* Au6InGe2 [C2/m]: DFT (r2SCAN) D(EF) 0.29 per eV per atom
* Hf2FeIr [P4/mmm]: DFT (r2SCAN) λ_dip (reflectance) 510 nm, minimum reflectance of the dip 44 %
* Ba2MoO5 [P1]: DFT (r2SCAN) modulus of elasticity in shear 19.4 GPa, Young's modulus of elasticity 50.6 GPa, Poisson's ratio (μ) 0.30, crystal density 4.81 g/cc, hydrostatic bulk modulus 42.8 GPa, universal anisotropy factor AU 0.99
* HgSnBrCl [Pm]: r²SCAN+rVV10 atomic volume 31 A^3/atom